Calculated properties

monoclinic HfO2 in P21/c, N on O's site next to N on O's site, charge +2, spin 1, on the O site with 3 Hf at a mean 2.08 Å and the O site with 3 Hf at a mean 2.08 Å, about C1 symmetry, nucleus: Hf with 6 O at 2.06 to 2.22 Å and 1 N at 2.26 Å, 2.26 Å from the atom with the most spin
functional: hybrid DFT (HSE06)
remark: the isotropic part lacks core polarization
¹⁷⁷Hf principal hyperfine coupling constant (smallest in magnitude): 27.3 MHz
principal component of A(¹⁷⁷Hf) with the second-largest magnitude: 27.6 MHz
¹⁷⁷Hf principal hyperfine coupling constant (largest in magnitude): 38.4 MHz